DFT results

Calculations on the recoil ejection of H from the surface of hydroxylated monoclinic HfO2(-111), with 2.3 terminal OH, 2.3 bridging OH and 2.3 H2O per nm² (kick along the outward normal to the H atom, which has 1 H-O bond to the surface and is outermost, 1.31 nm² cell at 0 K) with PBEsol on r2SCAN geometries (remark: not checked against measurements) yield a neutral H removal energy at frozen geometry of 5.32 eV.
Calculations on the recoil ejection of N from the surface of initially adsorbate-free Cu(110) slab with N added at an areal density of 1.4 nm⁻² (0.72 nm² slab at 0 K, outermost N launched along the outward normal, 5 bonds to substrate Cu) with PBEsol on r2SCAN geometries (remark: the same calculation in r2SCAN missed its lab check on differences between elements' cohesive energies) yield a neutral N removal energy at frozen geometry of 5.31 eV.